r2SCAN meta-GGA gives a (013)-oriented TaMnAl surface (Imma) an E_vac − EF of 4.19 eV.
r2SCAN meta-GGA gives a (10-11)-oriented dimolybdenum carbide surface (P-31m) an E_vac − EF of 3.69 eV. As measured, Mo2C (phase not stated) has a work function of 4.74 eV.
r2SCAN meta-GGA predicts that a (210)-oriented Pa2ZnSi2 surface (P4/mbm) has an E_vac − EF of 4.02 eV.
DFT (PBEsol) predicts that the (112) surface of Ni6PtGa (P4/mmm) has an E_vac − EF of 5.16 eV.
r2SCAN meta-GGA predicts that a (111)-oriented WRe surface (Fd-3m) has an E_vac − EF of 4.00 eV.
r2SCAN meta-GGA gives a (10-11)-oriented TiCo2Be surface (R-3m) an E_vac − EF of 3.90 eV.
r2SCAN meta-GGA predicts that a (10-10)-oriented CrRu3Si2 surface (P-3m1) has an E_vac − EF of 4.44 eV.
r2SCAN meta-GGA predicts that a (101)-oriented tetragonal molybdenum disilicide surface has an E_vac − EF of 5.07 eV. Experiment gives MoSi2 (I4/mmm) a work function of 4.73 eV.